Calculated properties

HISS gives Pb substituting for Mg in EuMg2H6 [P4/mmm] (1 in 8) (remark: doubtful) a calculated widest gap near the Fermi level of 1.844 eV, a calculated gap between filled and empty levels of 1.844 eV, a net spin moment of the cell of 28 μB and a largest spin moment on one atom of 6.846 μB.

In experiments on undoped NiMoO4 (C2/m), the optical gap is 2.81 eV (powder, UV-Vis diffuse reflectance). r²SCAN+rVV10 predicts that Ir on the Mo site (Ir_Mo) (site 2 of 2) in alpha-nickel molybdate (1 of 4 replaced) has a calculated widest gap near the Fermi level of 0.700 eV and a calculated gap between filled and empty levels of 0.700 eV.

HSE06 gives Pb substituting for Si in RbAu3Si [R3] (1 in 7) a calculated widest gap near the Fermi level of 0.265 eV and a calculated gap between filled and empty levels of 0.265 eV.

CAM-B3LYP predicts that a neutral Fr vacancy (V_Fr) (next to 1 Au and 5 Cl) in AuCl3Fr4 [Cmmm, no. 65] (32-atom simulation cell) has a calculated widest gap near the Fermi level of 3.528 eV, a net spin moment of the cell of 1 μB and a largest spin moment on one atom of 0.452 μB.